Computed values

| Crystal | Method | Remark | Em of the Ni interstitial/interstitialcy along [-111] [eV] | Em of the Ni interstitial/interstitialcy along [1-45] [eV] |
|---|---|---|---|---|
| Ni diffusion along the Σ7 (321)[-111] symmetric tilt grain boundary in bcc W | DFT (PBEsol) | the same calculation in r2SCAN missed its lab check | 0.45 | 3.83 |